Simulation summary

Formula; Case; Method; Remark; Binding energy of OH at the defect relative to a free OH radical (positive if bound), same charge 0 before and after [eV]; OH dissociation energy to the free OH radical, Fermi level at the valence-band edge of germanium [eV]; Binding energy (positive if bound) relative to a free OH radical, Fermi level at mid-gap of Ge [eV]; Binding energy of OH relative to the free radical (positive = bound), Fermi energy at the Ge conduction band edge [eV]
a Ge dangling bond (backed by two O and one Ge) with added OH near the interface of GeO2 on Ge(001) (model 2); 1.2 Å into the amorphous GeO2 from interface 1; DFT (r2SCAN); "one site in one model; the site was built around H, so may be tight; a lower structure may be missing; not checked against measurements"; 4.32; 4.01; 4.14; 4.19